{"formula": "Si: silicon with 3 N added and 1 Si removed, in charge state +1, structure 56c89b", "xc": "PBEsol", "energy referenced to the starting point [eV]": -1.31}
{"formula": "GaN: GaN with 1 F, 1 N and 1 Si added, and 1 Ga removed, structure c17626", "xc": "PBEsol", "energy referenced to the starting point [eV]": -1.22}